Calculated properties

Compound, Symmetry, System, Functional, Remark, Result
monoclinic HfO2, P21/c, "Mg on Hf's site next to Zr on Hf's site, charge -2, atom: O with 1 Zr at 1.99 Å, 1 Hf at 2.07 Å and 1 Mg at 2.07 Å, 2.0 Å from the defect", HSE06 ΔSCF on r²SCAN geometries, such values missed their lab check, oxygen 1s core-electron binding energy minus its value at the same site in the defect-free lattice -0.97 eV; O 1s XPS chemical shift vs. the mean of all oxygen sites in the defect-free crystal -1.23 eV
"OH-terminated a-SiO₂, 4.1 OH/nm²", -, "etch step (*O)3Si(OH) + HF(g) + H2O(g) → (*O)2SiF(OH) + *OH + H2O(g) (HF breaking the Si-O back bond, with H2O as the proton's relay), Si site, starting Si-O bonds (Å): 1.60, 1.63, 1.64, 1.64, cell 1.45 nm²", r²SCAN+rVV10, "this method missed its lab check on barriers; a better way to the gas may need less; a higher saddle may lie on the way; one patch of a glass that a learned potential made; one site of one small amorphous model; the surface is metastable, as it has a lower form", "overall activation energy with desorption included, taken as the largest climb from any state to a later one 1.46 eV"